a-InGaZnO₄ obtained at a quenching rate of 3 K ps⁻¹, O atom (bonded to 2 In, 1 Ga and 1 Zn; 3.05 Å from the defect) at interstitial H (charge +1; as a hydroxyl; nearest metals Zn at 2.4 Å, In at 2.6 Å, In at 2.7 Å, Zn at 2.9 Å and Zn at 3.0 Å) by LAK on r2SCAN geometries (remark: such values missed their lab check; a learned potential made the glass) => quadrupole coupling C_Q of ¹⁷O 1.81 MHz